Calculated properties

crystal, space group, system, functional, result
ordered NaBr0.75Cl0.25, Pm-3m, "biaxial ε∥ = +2%, (001) plane", LDA (VWN), theoretical band gap 3.94 eV
Zr2N2O, I4/mmm, -, DFT (PBEsol), volume 17.6 Å³/atom
Sn3HfS8, R-3m, "biaxial ε∥ = +0.5%, (0001) plane", DFT (PBEsol), "hole mass (harmonic mean over directions) 0.924 m_e; energy relative to the unstrained cell 0.215 meV/atom; mean in-plane stress, positive in tension 0.459 GPa"
SrCaZrMnO6, Pmmm, -, SCAN, largest spin moment on one atom 2.659 μB